the gas-phase ion-pair formation e⁻ + AlO(OH) → Al(OH)⁺ + O⁻ + e⁻
functional: ωB97M-V//ωB97X-D3(BJ)
remark: not checked against measurements
thermochemical threshold energy at 0 K: 11.79 eV

gaseous BEt2, name: diethylboron
functional: ωB97M-V//ωB97X-D3(BJ)
B 2p share of the extra electron's orbital in the relaxed anion: 47 %
B 2s share of the extra electron's orbital in the relaxed anion: 19 %
H 1s share of the extra electron's orbital in the relaxed anion: 13 %
C 2s share of the extra electron's orbital in the relaxed anion: 4 %
share of the extra electron's orbital in the relaxed anion that lies outside the free atoms' occupied shells: 15 %
root-mean-square radius of the extra electron's orbital in the relaxed anion: 2.2 Å